CaPtGe (space group P213) by PET-OMat-S (machine-learned potential) → lowest optical phonon at the zone centre (negative if imaginary) 34.61 cm⁻¹
full-Heusler Ba₂AuSb, (110) surface, 5.7 Å slab by SevenNet-0 (machine-learned potential) → surface energy 0.28 J/m²